Simulation summary

the Ag₂CuPS₄(100) surface (#82) (13.8 Å film) was studied in r²SCAN, where its surface energy σ equals 0.4 J m-2.